First-principles data

B2 MnNi, -1.6% uniaxial deformation along [110] by r2SCAN-L -> net magnetization 2.25 μB/atom
Mn2W (C2/m) by r²SCAN (remark: doubtful) -> net magnetization 0.92 μB/atom